amorphous Ga-Zn oxide (Ga:Zn = 1:1), O atom (bonded to 2 Ga and 1 Zn; 2.87 Å from the defect) at an O vacancy holding two H (charge 0; as two H on metals; the missing O was bonded to 2 Ga and 1 Zn; nearest metals Ga at 1.7 Å, Ga at 2.9 Å, Ga at 3.1 Å, Zn at 3.6 Å and Ga at 3.7 Å) | HSE06 on r²SCAN geometries (remark: such values missed their lab check; a learned potential made the glass; includes a lasting rearrangement of the glass; the sign means little, as η is near 1) | ¹⁷O C_Q: 4.18 MHz